In-site Sn near the a-HfO2/a-In2O3 interface, distance from interface 1 into the amorphous In2O3: 3.0 Å; TASK (remark: one site in one model; shallow levels aren't counted; includes a wider rearrangement of the stack); most stable defect charge state with the Fermi energy at the amorphous In2O3 valence-band edge: 3 e; thermodynamically stable charge state for E_F at the a-In2O3 CBM: 1 e